DFT results

We ran DFT-r2SCAN on a Zn atom (bonded to 5 O; to 4 O without the defect; 2.52 Å from the defect) at an O vacancy holding two H (charge +2; as one H on metal and a hydroxyl; the missing O was bonded to 1 Ga and 3 Zn; nearest metals Ga at 1.7 Å, Zn at 2.3 Å, Zn at 2.8 Å, Zn at 3.0 Å and Zn at 3.4 Å) in amorphous Ga-Zn oxide (Ga:Zn = 1:2) (remark: not checked against measurements; a learned potential made the glass; without the cell's charged background, about 0.2 eV higher per unit of positive charge; with the core hole its sign may differ) and found that its initial-state zinc 1s core-electron binding energy minus its mean value in the film without defects is 0.01 eV and its Zn 1s binding energy shift in the initial-state approximation, relative to the same atom without the defect is 0.57 eV.